1. CaRh<sub>4</sub>Bi<sub>12</sub> [Im-3, cubic]: r²SCAN+rVV10 permittivity at 633 nm (ε1) -0.92, permittivity at 633 nm (ε2) 32
2. KCuScS3 [P21/m]: DFT-r2SCAN permittivity at 633 nm (ε1) 4.2, permittivity at 633 nm (ε2) 2.0
3. Mo3Rh3Pt2 [Pmmm]: DFT-r2SCAN permittivity at 633 nm (ε1) -9.7, permittivity at 633 nm (ε2) 45
4. BaAgInBi2 [I-4m2]: r²SCAN+rVV10 permittivity at 633 nm (ε1) 15, permittivity at 633 nm (ε2) 16
5. LaZrTi [P4/nmm]: DFT-r2SCAN permittivity at 633 nm (ε1) -11, permittivity at 633 nm (ε2) 25
6. AuAs<sub>3</sub> [Pmm2, orthorhombic]: DFT-r2SCAN permittivity at 633 nm (ε1) -6.1, permittivity at 633 nm (ε2) 22
7. Pd<sub>2</sub>AgAu [Imma, orthorhombic]: DFT-r2SCAN permittivity at 633 nm (ε1) -7.4, permittivity at 633 nm (ε2) 16
8. Ti<sub>3</sub>Ni<sub>12</sub>Si [P4/mmm, tetragonal]: DFT-r2SCAN permittivity at 633 nm (ε1) -6.2, permittivity at 633 nm (ε2) 40